Computed values

crystal, symmetry, case, theory, remark, result
LiCr4Tc(CO)20(C2HNF2)3(CN)F2, P1, -, r2SCAN+rVV10, the magnetic order is undecided, net spin moment 0.07 μB per atom
spinel CdAl2O4, Fd-3m, (110) surface, r2SCAN, -, surface energy σ 1.62 J m⁻²